Simulation summary

Formula & Case & Functional & Remark & ΔE$_{vac}$ relative to the adsorbate-free surface [eV] \\
\hline
hydroxylated (111) surface of bixbyite-type In$_{2}$O$_{3}$ with a bridging OH coverage of 3.4 nm⁻² & reacted HCOOH (split into CHO2 (on In) and H (on O)), surface coverage 0.56 nm⁻² & r²SCAN on r²SCAN+rVV10 geometries & other products may be lower & 0.08 \\
hydroxylated monoclinic ZrO$_{2}$($\bar{1}$11) surface (4.5 bridging OH/nm²) & intact adsorbed Hf(MeCp)2Me(OMe), surface coverage 0.75 nm⁻² & r²SCAN on r²SCAN+rVV10 geometries & - & -0.43 \\
hydroxylated α-Al$_{2}$O$_{3}$(0001) surface with 15.3 bridging OH groups per nm² & intact adsorbed Ti(OMe)4, surface coverage 0.73 nm⁻² & r²SCAN on r²SCAN+rVV10 geometries & - & -0.19 \\
Si$_{0.5}$Ge$_{0.5}$(100)-2×1 with 1 ML of H (one on every dimer atom) & adsorbed product of the step Si-H* + SiH3(NiPr2) → Si-SiH3* + HNiPr2, surface coverage 0.82 nm⁻² & r²SCAN on r²SCAN+rVV10 geometries & one random arrangement of the alloy; the product may have lower forms & 0.02 \\
amorphous HfO$_{2}$ surface at a coverage of 6.7 F atoms per nm² & intact adsorbed AlMe3, surface coverage 0.84 nm⁻² & r²SCAN on r²SCAN+rVV10 geometries & one small patch, and a learned potential made the glass; the surface is metastable, as it has a lower form & 0.05 \\
4H-SiC(0001), with one OH on each top Si atom & intact adsorbed AlMe3, coverage 1.02 per nm² & r²SCAN on r²SCAN+rVV10 geometries & an idealized termination & 0.72 \\
clean (10$\bar{1}$0) surface of AlN & reacted SiH3(NMe2) (split into C2H8NSi (on Al and N) and H (on Al)), surface coverage 1.08 nm⁻² & r²SCAN on r²SCAN+rVV10 geometries & other products may be lower & -0.61 \\
α-cristobalite SiO2(101) with 4.9 single silanols per nm² & adsorbed product of the step O-MoCl4* + H2O2 → O-MoCl3(OOH)* + HCl (earlier: MoCl5 binds at O-H and loses Cl as HCl), coverage 0.61 per nm² & r²SCAN on r²SCAN+rVV10 geometries & the product may have lower forms & 0.24 \\
bare zinc-blende ZnS(110) & intact adsorbed aniline, coverage 0.82 per nm² & r²SCAN on r²SCAN+rVV10 geometries & - & -0.86 \\
bare Ge(100) slab with p(2×2) dimer buckling & intact adsorbed GaEt3, surface coverage 0.78 nm⁻² & r²SCAN on r²SCAN+rVV10 geometries & at best metastable, as a reacted form is lower & -0.11 \\
beta-Si$_{3}$N$_{4}$ (0001) (clean surface) & intact adsorbed CoCp(CO)2, surface coverage 0.67 nm⁻² & r²SCAN on r²SCAN+rVV10 geometries & the surface is metastable, as it has a lower form & -0.60 \\
bare hexagonal La2O3(0001) & reacted HCl (split into Cl (on La) and H (on O)), coverage 0.83 per nm² & r²SCAN on r²SCAN+rVV10 geometries & other products may be lower & 0.43 \\
bare GaAs(110) & reacted F2 (split into F (on As) and F (on Ga)), coverage 0.74 per nm² & r²SCAN on r²SCAN+rVV10 geometries & other products may be lower & 0.44 \\
bare anatase TiO2(101) & intact adsorbed CHF3, coverage 0.86 per nm² & r²SCAN on r²SCAN+rVV10 geometries & - & 0.10 \\